[r2SCAN] BaLa2Ta2N6 in I4/mmm: formation energy = -1.49 eV per atom
[r2SCAN+U] FeRuO4 in P21/c: formation energy = -1.39 eV per atom
[r2SCAN+rVV10] BiGe5Te4 in I4/mmm: formation energy = 0.05 eV per atom
[r2SCAN+rVV10] Zn2TeSe in R3m: formation energy = -0.65 eV per atom
[r2SCAN] LiMg4Ru2H13 in P63/mmc: formation energy = -0.41 eV per atom
[r2SCAN] Cs2CdV2O6Cl2 in Cm: formation energy = -2.31 eV per atom
[r2SCAN] erbium arsenide (ErAs) in Fm-3m: formation energy = -1.80 eV per atom [experiment: formation enthalpy -75.6 kcal/mol (NaCl structure)]
[r2SCAN] BaNdMn2O5 in P4/mmm: formation energy = -2.78 eV per atom
[r2SCAN] Al2GeO4(OH)2 in C2/c: formation energy = -2.31 eV per atom
[r2SCAN] GaHfSbO6 in P42nm: formation energy = -2.43 eV per atom
[r2SCAN] BaSc2O4 in Fd-3m: formation energy = -3.49 eV per atom
[r2SCAN] Cu2MnCr3Se8 in R-3m: formation energy = -0.70 eV per atom